First-principles data

gaseous ReI2⁺, quintet, cation of: rhenium diiodide
functional: ωB97X-D3(BJ)
Re–I interatomic distance (central atom to ligand): 2.465 Å
I-Re-I bond angle: 114 deg